crystal, symmetry, theory, remark, highest optical phonon frequency at Γ [cm⁻¹]
SrZnIn2Sn, I4mm, PET-OMat-S (machine-learned potential), without LO-TO splitting, 182
LaScTiIr2, I-4m2, GGA-PBEsol, without LO-TO splitting, 297
WRh2Co, Ama2, GGA-PBEsol, without LO-TO splitting, 273
MgPt5Pd2, I4/mmm, GGA-PBEsol, without LO-TO splitting, 299
TiNb2Mo3, Amm2, PET-MAD-S 1.6 (machine-learned potential), without LO-TO splitting, 248
RbBrF2, R-3m, PET-MAD-S 1.6 (machine-learned potential), without LO-TO splitting, 479
RbAuS2, P4/mbm, GGA-PBEsol, without LO-TO splitting, 329
La8AgCu2, C2/m, GGA-PBEsol, without LO-TO splitting, 143
TiNbGe, I4/mmm, GGA-PBEsol, without LO-TO splitting, 310
YLuO3, R3c, SevenNet-0+D3(BJ) (machine-learned potential), without LO-TO splitting, 597
Pb4SnSeTe4, R-3m, PET-OMat-S (machine-learned potential), without LO-TO splitting, 140
AuAsTe, C2/m, PET-MAD-S 1.6 (machine-learned potential), without LO-TO splitting, 195
Ti2Ni3Si4, P-3m1, PET-OMat-S (machine-learned potential), without LO-TO splitting, 348
Ni3InBi, P-6m2, GGA-PBEsol, without LO-TO splitting, 253
BeHgS2, R3m, GGA-PBEsol, without LO-TO splitting, 589
Ti2VPd8, C2/m, SevenNet-0 (machine-learned potential), doubtful: it relaxed to a cell whose proportions differ from the given one's by over 8%; without LO-TO splitting, 205